Simulation summary

an isolated pair of neutral Al and Ge atoms, lowest electronic state found, classical scattering by the repulsive part of the potential, Ge striking Al at rest, by laboratory energy by scalar-relativistic r2SCAN (remark: not checked against measurements) => cross-section for nuclear stopping at an energy of 369 eV 450 eV Å², cross-section for nuclear stopping at an energy of 1108 eV 787 eV Å², cross-section for nuclear stopping at an energy of 3692 eV 1320 eV Å², cross-section for nuclear stopping at an energy of 11076 eV 1820 eV Å²
an isolated pair of neutral Pt and Bi atoms, lowest electronic state found, classical scattering by the repulsive part of the potential, Bi striking Pt at rest, by laboratory energy by scalar-relativistic r2SCAN (remark: not checked against measurements) => cross-section for nuclear stopping at an energy of 207 eV 635 eV Å², cross-section for nuclear stopping at an energy of 621 eV 1280 eV Å², cross-section for nuclear stopping at an energy of 2071 eV 2530 eV Å², cross-section for nuclear stopping at an energy of 6214 eV 4370 eV Å²
pair of neutral W and Pb atoms in vacuum, lowest electronic state found, classical scattering, repulsive part of the potential, W projectile on a stationary Pb target, lab-frame energy by scalar-relativistic r2SCAN (remark: not checked against measurements) => cross-section for nuclear stopping at an energy of 189 eV 565 eV Å², cross-section for nuclear stopping at an energy of 566 eV 1110 eV Å², cross-section for nuclear stopping at an energy of 1887 eV 2160 eV Å², cross-section for nuclear stopping at an energy of 5662 eV 3780 eV Å²
pair of neutral Ar and Pd atoms in vacuum, lowest electronic state found, classical scattering, repulsive part of the potential, Pd projectile on a stationary Ar target, lab-frame energy by scalar-relativistic r2SCAN (remark: not checked against measurements) => cross-section for nuclear stopping at an energy of 366 eV 562 eV Å², cross-section for nuclear stopping at an energy of 1099 eV 1050 eV Å², cross-section for nuclear stopping at an energy of 3664 eV 1900 eV Å², cross-section for nuclear stopping at an energy of 10992 eV 2780 eV Å²
pair of neutral Se and Zr atoms in vacuum, lowest electronic state found, classical scattering, repulsive part of the potential, Se projectile on a stationary Zr target, lab-frame energy by scalar-relativistic r2SCAN (remark: not checked against measurements) => cross-section for nuclear stopping at an energy of 187 eV 432 eV Å², cross-section for nuclear stopping at an energy of 560 eV 796 eV Å², cross-section for nuclear stopping at an energy of 1866 eV 1400 eV Å², cross-section for nuclear stopping at an energy of 5597 eV 2230 eV Å²
pair of neutral Ga and In atoms in vacuum, lowest electronic state found, classical scattering, repulsive part of the potential, Ga projectile on a stationary In target, lab-frame energy by scalar-relativistic r2SCAN (remark: not checked against measurements) => cross-section for nuclear stopping at an energy of 161 eV 337 eV Å², cross-section for nuclear stopping at an energy of 482 eV 654 eV Å², cross-section for nuclear stopping at an energy of 1607 eV 1190 eV Å², cross-section for nuclear stopping at an energy of 4822 eV 1880 eV Å²
pair of neutral O and Pt atoms in vacuum, lowest electronic state found, classical scattering, repulsive part of the potential, Pt projectile on a stationary O target, lab-frame energy by scalar-relativistic r2SCAN (remark: not checked against measurements) => cross-section for nuclear stopping at an energy of 1319 eV 527 eV Å², cross-section for nuclear stopping at an energy of 3958 eV 993 eV Å², cross-section for nuclear stopping at an energy of 13194 eV 1770 eV Å², cross-section for nuclear stopping at an energy of 39581 eV 2590 eV Å²
pair of neutral Fe and Ru atoms in vacuum, lowest electronic state found, classical scattering, repulsive part of the potential, Ru projectile on a stationary Fe target, lab-frame energy by scalar-relativistic r2SCAN (remark: not checked against measurements) => cross-section for nuclear stopping at an energy of 281 eV 464 eV Å², cross-section for nuclear stopping at an energy of 843 eV 910 eV Å², cross-section for nuclear stopping at an energy of 2810 eV 1750 eV Å², cross-section for nuclear stopping at an energy of 8429 eV 2820 eV Å²
pair of neutral Al and Sb atoms in vacuum, lowest electronic state found, classical scattering, repulsive part of the potential, Sb projectile on a stationary Al target, lab-frame energy by scalar-relativistic r2SCAN (remark: not checked against measurements) => cross-section for nuclear stopping at an energy of 551 eV 633 eV Å², cross-section for nuclear stopping at an energy of 1654 eV 1140 eV Å², cross-section for nuclear stopping at an energy of 5513 eV 1960 eV Å²
pair of neutral V and As atoms in vacuum, lowest electronic state found, classical scattering, repulsive part of the potential, As projectile on a stationary V target, lab-frame energy by scalar-relativistic r2SCAN (remark: not checked against measurements) => cross-section for nuclear stopping at an energy of 247 eV 447 eV Å², cross-section for nuclear stopping at an energy of 741 eV 820 eV Å², cross-section for nuclear stopping at an energy of 2471 eV 1380 eV Å², cross-section for nuclear stopping at an energy of 7412 eV 2080 eV Å²
an isolated pair of neutral Li and Tl atoms, lowest electronic state found, classical scattering by the repulsive part of the potential, Li striking Tl at rest, by laboratory energy by scalar-relativistic r2SCAN (remark: not checked against measurements) => cross-section for nuclear stopping at an energy of 103 eV 15.8 eV Å², cross-section for nuclear stopping at an energy of 310 eV 25.1 eV Å², cross-section for nuclear stopping at an energy of 1034 eV 37.0 eV Å², cross-section for nuclear stopping at an energy of 3102 eV 46.7 eV Å²
pair of neutral Xe and Hg atoms in vacuum, lowest electronic state found, classical scattering, repulsive part of the potential, Xe projectile on a stationary Hg target, lab-frame energy by scalar-relativistic r2SCAN (remark: not checked against measurements) => cross-section for nuclear stopping at an energy of 165 eV 484 eV Å², cross-section for nuclear stopping at an energy of 496 eV 948 eV Å², cross-section for nuclear stopping at an energy of 1655 eV 1840 eV Å², cross-section for nuclear stopping at an energy of 4964 eV 3080 eV Å²
pair of neutral Kr and Sr atoms in vacuum, lowest electronic state found, classical scattering, repulsive part of the potential, Kr projectile on a stationary Sr target, lab-frame energy by scalar-relativistic r2SCAN (remark: not checked against measurements) => cross-section for nuclear stopping at an energy of 196 eV 517 eV Å², cross-section for nuclear stopping at an energy of 587 eV 897 eV Å², cross-section for nuclear stopping at an energy of 1956 eV 1510 eV Å², cross-section for nuclear stopping at an energy of 5869 eV 2380 eV Å²
pair of neutral Li and Cr atoms in vacuum, lowest electronic state found, classical scattering, repulsive part of the potential, Li projectile on a stationary Cr target, lab-frame energy by scalar-relativistic r2SCAN (remark: not checked against measurements) => cross-section for nuclear stopping at an energy of 113 eV 36.2 eV Å², cross-section for nuclear stopping at an energy of 340 eV 52.5 eV Å², cross-section for nuclear stopping at an energy of 1133 eV 70.0 eV Å², cross-section for nuclear stopping at an energy of 3400 eV 76.8 eV Å²
pair of neutral As and Kr atoms in vacuum, lowest electronic state found, classical scattering, repulsive part of the potential, Kr projectile on a stationary As target, lab-frame energy by scalar-relativistic r2SCAN (remark: not checked against measurements) => cross-section for nuclear stopping at an energy of 212 eV 470 eV Å², cross-section for nuclear stopping at an energy of 636 eV 842 eV Å², cross-section for nuclear stopping at an energy of 2118 eV 1510 eV Å², cross-section for nuclear stopping at an energy of 6355 eV 2370 eV Å²
pair of neutral Al and I atoms in vacuum, lowest electronic state found, classical scattering, repulsive part of the potential, Al projectile on a stationary I target, lab-frame energy by scalar-relativistic r2SCAN (remark: not checked against measurements) => cross-section for nuclear stopping at an energy of 121 eV 147 eV Å², cross-section for nuclear stopping at an energy of 364 eV 255 eV Å², cross-section for nuclear stopping at an energy of 1213 eV 431 eV Å², cross-section for nuclear stopping at an energy of 3638 eV 607 eV Å²